DFT results

At the GGA-PBEsol level, SnPt2Y2 [P4/mbm] (remark: without LO-TO splitting) shows a maximum zone-center phonon frequency (no LO-TO splitting) of 193 cm⁻¹. According to SevenNet-0 (machine-learned potential), RuMoNb6 [I4/mmm] (remark: without LO-TO splitting) has a maximum zone-center phonon frequency (no LO-TO splitting) of 190 cm⁻¹.